Calculated properties

Formula	Symmetry	Case	Method	Remark	Result	experiment
Sr2YScAg2S2Se4	C2/m, no. 12	-	r2SCAN	-	heat of formation -1.73 eV/atom	-
Hf3Nb3TiC7	Cm	neutral Nb vacancy (site 2 of 3), 42-atom cell	r2SCAN+SOC	-	density of states within about 0.4 eV of the Fermi energy 0.225 states/eV per atom	-
CaMg5Y4	P4/mmm	neutral Y-on-Mg antisite (site 2 of 3), 40-atom cell	PBEsol	-	density of states within about 0.4 eV of the Fermi energy 1.058 states/eV per atom	-
Nb6SnWS16	Pm	-	LDA	doubtful: it includes the strain energy of another functional's geometry	formation energy referenced to the R3m phases of Nb3WS8 and Nb3SnS8 36.47 meV per atom	-
Ti-Ni-Al compound TiNiAl2	P4/mmm, no. 123	neutral antisite Ti on the Al sublattice (TiAl), calculated in a cell of 32 atoms	r2SCAN	-	density of states within about 0.4 eV of the Fermi energy 0.566 states/eV per atom	-
Ti-Ir-Ga compound Ti5IrGa2	I4/mmm, no. 139	-	PBEsol	-	mean atomic volume 15.1 Å^3/atom	-
MnGaGe	P4/nmm	-	PBEsol	-	magnetization M 0.55 μB per atom	saturation moment per atom 0.553 μB (Cu2Sb type)
La-Cu-Al-In compound La2Cu8AlIn	Immm, no. 71	-	PBEsol	-	mean atomic volume 16.4 Å^3/atom	-
HfTa2Nb2C5 (hafnium tantalum niobium carbide)	R-3m, no. 166	substitutional Ti on the Ta site (TiTa), 1 of 8 replaced	PBEsol	-	ΔE_sub -0.76 eV	-
Ir4Co5	-	(110) film, about 11 Å thick ({100} on the underlying cubic axes), with Ni for the outermost Co	HSE06	doubtful	work function Φ 4.54 eV	-
Ba3SiO	Pnma, no. 62	neutral interstitial Cu (Cu_i), calculated in a cell of 40 atoms	r2SCAN	-	maximum atomic displacement in the host lattice 0.594 Å	-
In5AlN5As	P1, no. 1	neutral vacancy on the In sublattice (VIn) (site 3 of 5), calculated in a cell of 24 atoms	LDA	doubtful: a missing or small moment may come from starting with too little spin, or none	density of states within about 0.4 eV of the Fermi energy 0.326 states/eV per atom	-